Calculated properties

- CdCN2 (C2/m): PBEsol low-frequency dielectric constant 12
- MgZnIn$_4$O$_8$ (F-43m): PBEsol low-frequency dielectric constant 10